When ordered Hf0.5Ti0.5VO4 (space group Imm2) is calculated with LDA, the ΔE_f is -3.14 eV atom⁻¹.

When CaCu5-type YCu5 (space group P6/mmm) is calculated with RPBE, the ΔE_f is -0.19 eV atom⁻¹.